Simulation summary

Y$_2$GeTe$_4$ [Cm] was studied in r2SCAN+rVV10, where its formation energy per atom equals -1.20 eV per atom.

Sc$_3$FeC$_4$ [Immm] (without spin polarization) was studied in r²SCAN, where its formation energy per atom equals -0.48 eV per atom.

Within r²SCAN, BaAu$_2$NbS$_4$ [I4/mmm] is found to have a formation energy per atom of -0.97 eV per atom.

Sr2MgS3 [P63/mmc] was studied in r2SCAN+rVV10, where its formation energy per atom equals -2.04 eV per atom.

Within r2SCANh, Ba$_2$CrMnRu$_2$H$_{12}$ [Pc] is found to have a formation energy per atom of -0.42 eV per atom.

Within r²SCAN, Tb$_2$Pt$_3$Cr$_3$Te$_6$ [P$\bar{3}$m1] is found to have a formation energy per atom of -0.40 eV per atom.

PaNi [I213] was studied in r²SCAN, where its formation energy per atom equals -0.36 eV per atom.

Within r2SCAN+rVV10, vanadium(II) sulfide [P6$_3$/mmc] is found to have a formation energy per atom of -1.34 eV per atom. When it is measured, the formation enthalpy is -188 kJ/mol, or -0.974 eV/atom (B8, 298 K).

diarsenic triselenide [Pbcn] was studied in r²SCAN, where its formation energy per atom equals -0.11 eV per atom. Measurements on As2Se3 (phase not stated) find a formation enthalpy of -102.6 kJ/mol.

Within r²SCAN, diiron trisulfide [Cc] is found to have a formation energy per atom of -0.47 eV per atom.

Zn$_2$TiWN$_4$ [R3m] was studied in r²SCAN, where its formation energy per atom equals -0.70 eV per atom.

Within r²SCAN, InZrN [P4/nmm] is found to have a formation energy per atom of -1.12 eV per atom.